Ta(NH2)Cl3* isomerization to Ta(HCl)(NH)Cl2* on ε-TaN(10-11) (N termination) | rev-vdW-DF2 (remark: this method missed its lab check) | activation energy from the adsorbed reactant: 1.86 eV
the reaction chain-C6* → CCCCC* + C* on Mo(321), chain-C6: a chain of bare carbon atoms | r2SCAN+rVV10//rev-vdW-DF2 (remark: the same calculation in rev-vdW-DF2 missed its lab check) | activation energy from the adsorbed reactant: 1.18 eV
dissociation of adsorbed SiHF3 into adsorbed SiF3 and H on the Co/Si-terminated CoSi(100) surface | RPBE//rev-vdW-DF2 | activation energy from the adsorbed reactant: 0.18 eV | transition-state level on the energy profile, with the gas-phase reactant as zero: -0.42 eV
reaction Rh(acac)3* → Rh(CH3C(O)CHC(CH2)O)(acac)2* + H* on Rh(111) precovered with 3.8 CO per nm², 1.57 nm² cell, acac: acetylacetonate | optB88-vdW//rev-vdW-DF2 (remark: the same calculation in rev-vdW-DF2 missed its lab check on clean surfaces' barriers; the barrier may be too high, as the path starts above the reactants' lowest state) | activation energy from the adsorbed reactant: 0.52 eV | ΔE_a,app (covered − clean), with gas-phase reference states: -0.62 eV
SiH2* dissociation to SiH* and H* on NiSi(010) with mixed Ni/Si termination (indexed with b < a < c) | RPBE//rev-vdW-DF2 (remark: the saddle has no imaginary mode on a rigid slab) | activation energy from the adsorbed reactant: 0.16 eV
reaction Ru(cymene)(chd)* → Ru(cymene)* + chd* on Ru(0001) precovered with 0.6 cymene per nm², 1.59 nm² cell, chd: 1,3-cyclohexadiene, cymene: p-cymene | optB88-vdW//rev-vdW-DF2 (remark: the same calculation in rev-vdW-DF2 missed its lab check on clean surfaces' barriers; DFT didn't follow the whole path; the saddle is mainly another motion than the bond's breaking) | activation energy from the adsorbed reactant: 3.45 eV | transition-state level on the energy profile, with the gas-phase reactant as zero: 1.93 eV
CH3OH* → CH2OH* + H* on Ir(111) | optB88-vdW//rev-vdW-DF2 (remark: the same calculation in rev-vdW-DF2 missed its lab check) | activation energy from the adsorbed reactant: 0.81 eV | transition-state level on the energy profile, with the gas-phase reactant as zero: 0.08 eV
AlH2(CH3)* dissociation to AlH2* + CH3* on Al3Ti(110)-Al | rev-vdW-DF2 (remark: this method missed its lab check) | activation energy from the adsorbed reactant: 0.55 eV | transition-state level on the energy profile, with the gas-phase reactant as zero: -1.41 eV